| Compound | Case | Theory | Remark | Result |
|---|---|---|---|---|
| HNMe2 adsorbed on AlN(0001), with three F for every four top Al atoms | coverage 1.00 per nm², intact | r2SCAN+rVV10 | the slab has an unscreened polarization field; a bond of the surface opens | shortest bond from adsorbate N to surface Al 2.00 Å; shortest hydrogen bond (N-H···F, from the adsorbate's H to the acceptor) 2.01 Å; largest change in C-N bond length on adsorption 0.050 Å; largest change in N-H bond length on adsorption 0.015 Å; largest change in C-H bond length on adsorption -0.013 Å |
| NH2/α-Al2O3(1-102) (clean surface) | molecular adsorption, coverage 0.82 nm⁻² | r2SCAN+rVV10 | - | shortest bond from adsorbate N to surface Al 1.96 Å; shortest hydrogen bond (N-H···O, from the adsorbate's H to the acceptor) 1.92 Å; largest change in N-H bond length on adsorption -0.010 Å |
| CH3C(CH3)N adsorbed on η2-CuAl(001) terminated by Al and Cu (axes b < c < a) | - | rev-vdW-DF2 | - | shortest bond from adsorbate N to surface Al 2.00 Å; C-C bond length within the adsorbate 1.50 Å; C-N bond length within the adsorbate 1.29 Å |
| tmeda adsorbed on Al-terminated Ni2Al3(10-11) | tmeda: tetramethylethylenediamine | rev-vdW-DF2 | - | shortest bond from adsorbate N to surface Al 2.26 Å; longest C-N bond length within the adsorbate 1.50 Å; C-C bond length within the adsorbate 1.53 Å |